Simulation summary

When MgAgInSe3 (Cm) is calculated with PET-OMat-S+D3(BJ) (machine-learned potential), the bulk modulus is 50 GPa.